DFT results

| compound | space group | system | theory | remark | result |
|---|---|---|---|---|---|
| amorphous multicomponent oxide with In, Ga and Zn cations in a mole ratio of 1:1:2 | - | O atom (bonded to 2 In and 1 Zn; 3.23 Å from the defect) at an O vacancy holding one H (charge +1; as H on metal; the missing O was bonded to 1 In and 2 Zn; nearest metals Zn at 1.8 Å, Zn at 1.9 Å, In at 2.8 Å, Zn at 2.8 Å and Zn at 3.3 Å) | DFT (r2SCAN) | not checked against measurements; a learned potential made the glass; without the cell's charged background, about 0.2 eV higher per unit of positive charge; with the core hole its sign may differ | initial-state ΔBE(O 1s) vs. the O mean in the defect-free film -0.08 eV; change in the atom's initial-state O 1s binding energy on introducing the defect 0.36 eV |
| amorphous SiO2 with 4.1 OH per 100 Å² of surface | - | reaction O-[C4H12NSi]* + MoF6 → O-MoF5* + [C4H12NSi]F at a full inhibitor layer of bis(dimethylamino)dimethylsilane (bound by SiMe2(NMe2)2 + H* → SiC4H12N* + C2H7N; 2.1 per nm²), less one molecule per cell,, 1.45 nm² periodic slab model | optB88-vdW//r2SCAN+rVV10 | not checked against measurements; one patch of a glass that a learned potential made; the reference layer relaxed to a lower form; the slab has a lower form | reaction energy to the adsorbed products, relative to the separated reactants -0.03 eV; ΔE_rxn (separated reactants → separated products) 0.07 eV |
| regular Al-O bond near the interface of Al2O3 on Al0.25Ga0.75N(0001) | - | 1.6 Å into the amorphous Al2O3 from interface 1, the Ga face, (0001), of Al0.25Ga0.75N against Al2O3, total charge 0, reaction: among the atoms of Al-O + H2O, a step that breaks Ga-O, O-Al, O-Al, Al-O and O-H and forms Ga-O, Al-O, O-H, O-Al, Al-O, Al-O and Al-O | r2SCAN + transition-state theory with a kT/h prefactor | one path at one site in one model; a more direct path may be much lower; more than one step, with one saddle converged; not checked against measurements | base-10 logarithm of the zero-point-corrected forward rate in s⁻¹ at 125 °C 5.4; base-10 logarithm of the zero-point-corrected forward rate in s⁻¹ at 400 °C 8.7; log10 k_−1 (k_−1 in s⁻¹, reverse step, ZPE-corrected) at 125 °C -3.0; log10 k_−1 (k_−1 in s⁻¹, reverse step, ZPE-corrected) at 400 °C 3.7 |
| Ni–Rb pair (neutral atoms, isolated) | - | zero of energy at infinitely separated atoms, lowest electronic state obtained | scalar-relativistic ωB97M-V | not checked against measurements | interatomic potential energy U(r) at r = 0.25 Å 10541.8 eV; interatomic potential energy U(r) at r = 0.3 Å 6933.8 eV; interatomic potential energy U(r) at r = 0.35 Å 4588.1 eV; interatomic potential energy U(r) at r = 0.4 Å 3174.5 eV; interatomic potential energy U(r) at r = 0.45 Å 2282.1 eV; interatomic potential energy U(r) at r = 0.5 Å 1665.8 eV |
| H-terminated Ge(100)-(2×1), one H per surface dimer atom | - | reaction Ge-H* + BCl3 → Ge-BCl2* + HCl, 1.28 nm² periodic slab model | ωB97M-V//r2SCAN+rVV10 | r2SCAN+rVV10 missed its lab check on barriers | activation energy E_a referenced to the adsorbed state 1.54 eV; apparent barrier (transition state vs. separated reactants) 1.30 eV |
| surface decomposition of CH3C(CH2)NCCH3* to CH3C(CH)NCCH3* + H* on the Si termination of CoSi2(111) | - | - | RPBE//rev-vdW-DF2 | - | reaction barrier measured from the adsorbed reactant 0.77 eV |
| Mo at the bcc W Σ9 (114)[1-10] symmetric tilt GB | - | area per solute atom of 0.85 nm² | RPBE | the same calculation in r2SCAN missed its lab check | segregation energy at the preferred site with respect to the substitutional position in bulk W (negative = exothermic) -0.18 eV |
| gas-phase ligand exchange MoH2Cp2 + Zn(C2H5)2 → MoH(C2H5)Cp2 + ZnH(C2H5) | - | - | ωB97X-D3(BJ) | - | newly formed Mo–C bond distance in product 1 2.24 Å; Mayer bond order between the newly bonded Mo and C atoms in the first product 0.94; Hirshfeld partial charge on the Mo atom of the first product 0.42 e; Zn-H distance (new bond, second product) 1.54 Å; Mayer's bond order for the new zinc-hydrogen bond in the second-listed product 0.94; partial atomic charge of zinc in the second product (Hirshfeld method) 0.41 e |
| surface decomposition of CH2CH* to CH2C* + H* on the Si termination of NiSi2(111) | - | - | harmonic transition-state theory on optB88-vdW//rev-vdW-DF2 | the same calculation in rev-vdW-DF2 missed its lab check on barriers | base-10 logarithm of the forward reaction rate constant in s⁻¹ at 200 °C -3.1; base-10 logarithm of the forward reaction rate constant in s⁻¹ at 300 °C -0.4; base-10 logarithm of the forward reaction rate constant in s⁻¹ at 400 °C 1.4; log10(k_rev/s⁻¹) at 300 °C, per site at unit coverages 5.0 |
| monoclinic HfO2 | P21/c | Ni on Hf's site, charge -1, spin 1/2, about C1 symmetry, nucleus: O with 1 Ni at 1.86 Å and 2 Hf at 2.06 to 2.11 Å, 1.86 Å from the atom with the most spin | hybrid DFT (HSE06) | the ground state is unsure | isotropic ¹⁷O HFCC -2.26 MHz; ¹⁷O anisotropic hfi parameter (A∥ − a)/2 7.12 MHz; nuclear quadrupole coupling constant of ¹⁷O -6.27 MHz; quadrupolar asymmetry parameter η_Q 0.22; net spin within the atom's Voronoi cell -0.051 electrons; N_p↑ − N_p↓ in the atom's PAW sphere -0.046 electrons |
| surface decomposition of SiH3Cl* to SiH2Cl* + H* on the Si termination of Mo5Si3(110) | - | - | RPBE//rev-vdW-DF2 | the barrier may be too low, as DFT didn't follow the whole path; it probably has a faster way to split | reaction barrier measured from the adsorbed reactant 0.01 eV; apparent activation barrier, referenced to the gas-phase reactant -0.55 eV |
| pristine RuAl(110) | - | surface Al atom (bonded to 6 Ru and 4 Al, and to Hf of the adsorbate; 0.1 Å above the adsorbate-free surface's top heavy atom) beside intact adsorbed HfCp(NMe2)3, adsorption density 1.00 nm⁻² | r2SCAN+rVV10 | partly dissociated, with a bond stretched by over 18%; at best metastable, as a reacted form is lower | length of the shortest aluminum–ruthenium bond 2.58 Å; longest Al–Ru bond length 2.65 Å; shortest Al–Al bond 2.93 Å; length of the longest aluminum–aluminum bond 3.01 Å; length of the Al-Hf bond to the adsorbed species 2.94 Å |
| oxygen vacancy with incorporated hydrogen near the interface between amorphous HfO2 and the amorphous InGaZn4O7 beneath it | - | in the amorphous InGaZn4O7, 0.6 Å away from interface 1 | TASK | one site in one model; one charge is only metastable; the passivant doesn't stay bonded at the defect; a nearby site is lower; a lower state of another sort isn't counted; includes a wider rearrangement of the stack; its depth differs with its charge; the same calculation in HSE06 missed its lab check | ε(+3/+2) − E_VBM, a-InGaZn4O7 3.84 eV |
| amorphous TiO2 with 4.1 OH per 100 Å² of surface | - | reaction O-H* + MoCl5 → O-MoCl4* + HCl at a full inhibitor layer of ethanol (bound by EtOH + OH* → C2H5O* + H2O; 4.1 per nm²), less one molecule per cell,, surface cell area 1.46 nm², p = 10 Pa | transition-state theory on rev-vdW-DF2//r2SCAN+rVV10 | not checked against measurements; from a constrained structure, not a true saddle; one patch of a glass that a learned potential made; the products lie above the transition state; with estimated vibrations | log10 of the forward rate constant from the adsorbed state (s⁻¹) at 400 °C 5.1 |
| gas-phase ion-pair formation e⁻ + HfCl3(dmp) → HfCl3⁻ + dmp⁺ (rearranged) + e⁻ | - | dmp: 3-dimethylaminopropyl | PBE0-D3(BJ)//ωB97X-D3(BJ) | not checked against measurements | 0 K thermochemical limit for the reaction 7.86 eV |
| Ru(0001) with a quarter monolayer of atomic oxygen adsorbed at hcp hollows in a (2×2) arrangement | - | O atom (bonded to O, and to 2 Ru of the surface) of intact adsorbed O2, adsorption density 0.99 nm⁻² | r2SCAN ΔSCF on r2SCAN+rVV10 geometries | not checked against measurements; at best metastable, as a reacted form is lower | ΔBE(O 1s) vs. O bonded to 2 H in gas-phase H2O, after adding the work function Φ of the adsorbate-free surface -3.56 eV; O 1s binding-energy shift excluding final-state relaxation, with the pre-adsorption surface work function added (reference: O bonded to 2 H in gas-phase H2O) 2.84 eV; O 1s binding-energy shift due to final-state effects, relative to oxygen bonded to 2 hydrogen atoms in gaseous H2O, after adding the work function of the surface without adsorbates -6.40 eV |
| low-density amorphous structure of InGaZnO4 at 4.75 grams per cubic centimetre | - | O atom (bonded to 1 In, 1 Ga and 1 Zn at 1.81 to 2.13 Å), melt-quench model no. 8, without defects | LAK on r2SCAN geometries | such values missed their lab check; a learned potential made the glass | ¹⁷O C_Q 5.22 MHz |
| Al3Sc (scandium trialuminide) | Pm-3m | substitutional La impurity at the Al site | PBEsol on r2SCAN geometries | not checked against measurements | solution energy of La relative to bulk La and bulk Al 2.86 eV |
| Mo(110) (clean surface) | - | reaction InCp → C5H4In* + H* (by C-H scission; InCp = (cyclopentadienyl)indium), 1.12 nm² periodic slab model | RPBE//r2SCAN+rVV10 | r2SCAN+rVV10 missed its lab check on barriers; a higher saddle may lie on the way; the adsorbed molecule has a nearly broken bond | activation energy E_a referenced to the adsorbed state 0.41 eV |
| GaN (P63mc) with Te on 2.08% of the N sites (9.2×10²⁰ cm⁻³) | - | periodic array of neutral dopants, at the undoped r2SCAN lattice, no spin-orbit coupling | TASK on r2SCAN geometries | the same calculation in HSE06 missed its lab check | calculated ΔE_g on doping (host-like band edges) -0.150 eV |
| gaseous PH(NH2) | - | name: amidohydridophosphorus | ωB97M-V//ωB97X-D3(BJ) | not checked against measurements; a structure keeps a stray imaginary mode | vertical ionization energy 7.38 eV; IP_ad 7.29 eV; adiabatic electron affinity (AEA) 0.55 eV |
| amorphous Si-O-C network in which 9% of the atoms are C and none are H (model stoichiometry Si42C10O64) | - | one HF molecule, most stable site in a single supercell, center 2.59 Å from the nearest unperturbed host atom, shortest guest–host distance d(H–O) = 1.71 Å | r2SCAN on r2SCAN+rVV10 geometries | not checked against measurements; the glass is a bond-switching model; for the intact gas, which may also react with the glass | gas insertion energy E_ins (w.r.t. the free gas, negative for binding) -0.39 eV |
| clean 2×1-reconstructed Si(001) surface | - | band of the bend of GeH bonded to three Si (2 modes per cell) at the reacting site after the step GeH4(g) → GeH3* + H* (at neighbouring atoms of two dimers in one row (bare Ge and bare Ge)), slab model with a cell area of 2.4 nm² | rev-vdW-DF2 | the product may have lower forms | intensity-weighted centroid of the harmonic frequencies 544 cm⁻¹ |
| gas-phase reaction PH2I → PH2 + I | - | - | a collision-limit estimate on PBE0-D3(BJ) | not checked against measurements | log10 of the upper limit to the high-pressure-limit rate constant (s⁻¹) at 200 °C -7.4; log10 of the upper limit to the high-pressure-limit rate constant (s⁻¹) at 300 °C -3.3; log10 of the upper limit to the high-pressure-limit rate constant (s⁻¹) at 400 °C -0.5 |